r2SCAN predicts that ScAuO2 in R-3m (+3% biaxial strain in the (0001) plane) has a total energy per atom referenced to zero strain of 15.68 meV per atom and an average in-plane stress (tensile positive) of 5.987 GPa.
r2SCAN predicts that w-BN in No. 186 (+1% biaxial strain parallel to (11-20)) has a total energy per atom referenced to zero strain of 3.539 meV per atom and an average in-plane stress (tensile positive) of 10.15 GPa.
PBEsol gives rhombohedral CsIF6 in No. 148 (-2% biaxial strain parallel to (10-10)) a total energy per atom referenced to zero strain of 1.178 meV per atom and an average in-plane stress (tensile positive) of -0.489 GPa.
LDA gives rhombohedral WS2 ([11-20], [1-100] shear strain component = +3.6%) a total energy per atom referenced to zero strain of 7.076 meV per atom and a shearing stress (τ) of 3.728 GPa.
optB86b-vdW gives tetragonal BeCN2 in No. 119 (+3% biaxial strain parallel to (001)) a total energy per atom referenced to zero strain of 9.007 meV per atom and an average in-plane stress (tensile positive) of 5.015 GPa.
rev-vdW-DF2 predicts that monoclinic BaIn2TeSe3 in No. 5 (-2% biaxial strain parallel to (100)) has a total energy per atom referenced to zero strain of 4.149 meV per atom and an average in-plane stress (tensile positive) of -1.019 GPa.
r2SCAN gives rhombohedral LiCaRuGa3 in No. 160 (+1.5% biaxial strain parallel to (0001)) (remark: doubtful: two programs disagree under PBEsol) a total energy per atom referenced to zero strain of 3.502 meV per atom.
MS-B86bl gives trigonal YScAu2Ge2 in No. 156 (-0.8% biaxial strain parallel to (0001)) a total energy per atom referenced to zero strain of 2.426 meV per atom and an average in-plane stress (tensile positive) of -2.228 GPa.
MEAM (force field) gives tetragonal PdCu4 in No. 87 (under uniaxial strain of +0.75% in the [001] direction) a total energy per atom referenced to zero strain of 0.162 meV per atom and a uniaxial normal stress (compression negative) of 0.586 GPa.
PBEsol gives BeZn3Se4 in Pm (+0.8% biaxial strain in the (010) plane) a total energy per atom referenced to zero strain of 1.077 meV per atom and an average in-plane stress (tensile positive) of 1.028 GPa.
rSCAN gives hexagonal-diamond Ge in No. 194 (+1.2% biaxial strain parallel to (11-20)) a total energy per atom referenced to zero strain of 3.391 meV per atom and an average in-plane stress (tensile positive) of 1.906 GPa.
PBEsol predicts that CdP2 in Pna21 (-1.2% biaxial strain in the (001) plane) has a total energy per atom referenced to zero strain of 2.132 meV per atom and an average in-plane stress (tensile positive) of -1.258 GPa.